When cubic Yb (Fm-3m, no. 225) is calculated with r2SCAN, the interband ε2 (3 eV) is 7.6 and the interband ε2 (5 eV) is 1.7.
We ran r2SCAN on tetragonal MgPt4Ge2 (P42/mnm, no. 136) and found that its interband ε2 (3 eV) is 11 and its interband ε2 (5 eV) is 6.7.